{"formula": "the reaction Ru(CH2CHCH2)2(cod)* → Ru(CH2CHCH2)(CH2CHCH)(cod)* + H* on Ru(0001) precovered with 1.9 CH2CHCH2 per nm²", "case": "1.59 nm² cell, cod: 1,5-cyclooctadiene", "xc": "RPBE//rev-vdW-DF2", "energy of the transition state less that on the clean surface, both relative to the gas [eV]": 0.43}
{"formula": "m-hafnium dioxide", "case": "substitutional Ca impurity at the Hf site neighboring a substitutional Ti impurity at the Hf site, charge -2, atom: Ca with 7 O at 2.20 to 2.42 Å, part of the defect", "xc": "PBEsol ΔSCF on r²SCAN geometries", "remark": "such values missed their lab check, which had only other elements", "core-level Ca 2p binding-energy shift (relative to Ca on Hf's site at charge -2) [eV]": 0.23}
{"formula": "amorphous Al2O3 with 7.2 OH groups/nm²", "case": "Zr atom (in C8H25N4Zr; bonded to 4 N, and to 2 O of the surface) of reacted Zr(NMe2)4 (turned into C8H25N4Zr (with H from the slab, on O)), surface coverage 0.45 nm⁻²", "xc": "PBEsol ΔSCF on r²SCAN+rVV10 geometries", "remark": "not checked against measurements; one small patch, and a learned potential made the glass; the surface is metastable, as it has a lower form; other products may be lower; less sure for a transition metal in a compound", "core-level Zr 3d5/2 binding-energy shift (relative to Zr bonded to 4 N in gaseous Zr(NMe2)4) [eV]": 0.10}
{"formula": "α-cristobalite SiO2(101) with 4.9 Q³ silanols/nm²", "case": "Al atom (in a molecule with no bond to the surface; bonded to 3 H and N) of intact adsorbed AlH3(NMe3), surface coverage 0.61 nm⁻²", "xc": "PBEsol ΔSCF on r²SCAN+rVV10 geometries", "remark": "its lab check passed, but had no case like this; its calibration, in a metal, may not carry over", "core-level Al 2p3/2 binding energy (from the vacuum level of the adsorbate-free surface, calibrated to one measured line) [eV]": 79.23}
{"formula": "β-Si3N4(0001) with 6.0 NH2 and 6.0 NH per nm²", "case": "Si atom (in Cl5H5HfN3Si2; bonded to 3 Cl and Si) of the adsorbed product of the step Hf-N-H* + Si2Cl6 → Hf-N-Si(SiCl3)Cl2* + HCl (earlier: HfCl4 binds at N-H and loses Cl as HCl, then NH3 replaces the grafted group's Cl with NH2, releasing HCl (three times); SiCl3 = trichlorosilyl), coverage 0.67 per nm²", "xc": "r²SCAN ΔSCF on r²SCAN+rVV10 geometries", "remark": "not checked against measurements; the product may have lower forms", "core-level Si 2p3/2 binding-energy shift (relative to Si bonded to 3 Cl and Si in gaseous Si2Cl6) [eV]": -3.25, "initial-state part of the Si 2p3/2 shift (relative to Si bonded to 3 Cl and Si in gaseous Si2Cl6) [eV]": -2.26, "final-state (screening) part of the Si 2p3/2 shift (relative to Si bonded to 3 Cl and Si in gaseous Si2Cl6) [eV]": -0.99}
{"formula": "m-zirconium oxide", "case": "substitutional N impurity at the O site neighboring a substitutional Ti impurity at the Zr site, most favourable atomic arrangement for each defect charge", "xc": "DD-r²SCAN", "remark": "not checked against measurements", "transition level above valence band (+3/+2) [eV]": 2.09, "pressure coefficient of the transition level's height above the valence band (+3/+2) [meV/GPa]": -8, "pressure coefficient of the transition level's depth below the conduction band (+3/+2) [meV/GPa]": 10}
{"formula": "Ga-Zn-O in the amorphous phase (Ga:Zn at. ratio 1:1)", "case": "Zn atom (bonded to 4 O at 1.91 to 2.15 Å), pristine, quenched model 3", "xc": "r²SCAN with semicore states", "remark": "such values missed their lab check; a learned potential made the glass", "quadrupole coupling C_Q of ⁶⁷Zn [MHz]": 27.9}
{"formula": "tantalum heminitride", "sg": "P-31m", "case": "In solute, chemical-potential range limited by precipitation of the pure elements or by vacancies forming spontaneously, without other compounds as competing phases", "xc": "optB86b-vdW on r²SCAN geometries", "remark": "the same calculation in r2SCAN missed its lab check", "equilibrium activation energy of diffusion by Ta vacancies, from its most stable site (Ta-rich) [eV]": 6.08, "equilibrium activation energy of diffusion by Ta vacancies, from its most stable site (N-rich) [eV]": 4.53}